crystal  system  theory  remark  result
amorphous SiO₂ with an OH coverage of 4.1 nm⁻²  etch step (*O)3SiF + H2O(g) → (*O)2SiF(OH) + *OH (H2O breaking the Si-O back bond), initial bond lengths at one Si site: Si–F 1.59 Å, Si–O 1.60, 1.63, 1.63 Å, cell area 1.45 nm²  transition-state theory on r2SCAN+rVV10  this method missed its lab check on barriers; one patch of a glass that a learned potential made; one site of one small amorphous model; the reference surface relaxed to a lower form; the surface is metastable, as it has a lower form  log10 of the rate of crossing the barrier in s⁻¹ (from the gas at 1 Torr, per free site, 250 °C) -5.3; log10 of the rate of crossing the barrier in s⁻¹ (from the gas at 1 Torr, per free site, 600 °C) -2.5; log10 of the rate constant of crossing the barrier in s⁻¹ (from the adsorbed state, 25 °C) -11.7; log10 of the rate constant of crossing the barrier in s⁻¹ (from the adsorbed state, 250 °C) -1.7; log10 of the rate constant of crossing the barrier in s⁻¹ (from the adsorbed state, 600 °C) 3.6
thermal ALD of WSi2 on Si-terminated tetragonal WSi2(112) from W((CH3)3CN)2(N(CH3)2)2, then SiH4, then H2  doses: 10 Pa for 2 s then 100 Pa for 10 s then 100 Pa for 10 s, with 5 s purges  a mean-field microkinetic model on RPBE//rev-vdW-DF2 (worse than guessing on published processes)  this model missed its lab check; growth from the precursor alone may be false; the model has no sink for the precursor's carbon, so any that stays limits growth; saturation is unsure, as dense layers rebuild the surface; no growth of WSi2; that may be false, as this functional puts deposition too far uphill  net Si growth per cycle (400 °C) 0.00 atoms/nm²; net W growth per cycle (400 °C) 0.00 atoms/nm²
La–Ga co-doped polar o-phase Hf₀.₅Zr₀.₅O₂ (Pca2_1) with La on 3.12% and Ga on 3.12% of cation sites, compensated by vacancies on 1.56% of O sites  unstressed, disorder represented by a single Hf₁₅Zr₁₅LaGaO₆₃ quasirandom cell  r2SCAN+rVV10  -  density 8.130 g/cm³; effective polar phonon frequency 302 cm-1
gas-phase dissociative ionization e⁻ + AlCl(SMe) → Al(SMe) + Cl⁺ + 2 e⁻  -  ωB97M-V//ωB97X-D3(BJ)  not checked against measurements  thermochemical threshold energy at 0 K 16.19 eV